{"formula": "ZrSSe", "sg": "P21/m, No. 11", "case": "ε_biax = -0.75% in the (100) plane", "xc": "r²SCAN+D3(BJ)", "remark": "without LO-TO splitting", "top zone-centre optical mode [cm-1]": 322}